MoSi2 in I4/mmm, #139, silicon vacancy defect (Vac_Si) by RPBE + dilute-defect thermodynamics (remark: the same calculation in r2SCAN missed its lab check on diffusion in compounds; may not be converged with the cell's size) → effective formation energy at 300 °C in the stoichiometric crystal 2.11 eV, Arrhenius formation energy at 300 °C in Mo-rich material (0.2 at.% excess Mo) 0.50 eV, Arrhenius formation energy at 300 °C in Si-rich material (0.2 at.% excess Si) 3.17 eV